Computed values

tetragonal Au2ClI (P4mm)
functional: PBEsol0
remark: doubtful: the run may have ended in a false, metastable or unconverged electronic or spin state
calculated Eg: 0.00 eV

trigonal SeTe3VW (P3m1), constrained to the WMoSeTe3 lattice
functional: rev-vdW-DF2
calculated Eg: 0.00 eV

monoclinic Al2As3Ga4P3 (Cm), under uniaxial strain of +3% in the [010] direction, other dimensions fixed
functional: DFT-PBE
calculated Eg: 0.74 eV

cubic BaTiO3 (Pm-3m), +2.4% biaxial strain in the (111) plane, other dimensions held
functional: DFT (LDA)
calculated Eg: 1.41 eV
measured: unstrained BaTiO3 (Pm-3m): band gap 3.41 eV (thermal gap from high-temperature equilibrium conductivity (above 600 C), conductivity minimum vs PO2)

monoclinic As3Ga2In4P3 (Cm)
functional: DFT (LDA)
calculated Eg: 0.15 eV

orthorhombic Al2As3In (C222), uniaxially strained by +0.8% along [010]
functional: DFT-PBEsol
calculated Eg: 1.02 eV

half-Heusler BiNiY, (001) in-plane biaxial strain of +3%
functional: DFT-PBEsol
calculated Eg: 0.00 eV

Ge2ZrTiO8 (P2)
functional: DFT-PBE
calculated Eg: 2.52 eV